Ga₇P₆Sb (No. 160), neutral gallium-on-phosphorus antisite defect (Ga_P) (site 2 of 6), supercell of 42 atoms | PBEsol (remark: doubtful: the moment doesn't fit the electron count, so bands are partly filled on this k-mesh) | net spin moment of the cell: 0.734 μB | largest spin moment on one atom: 0.067 μB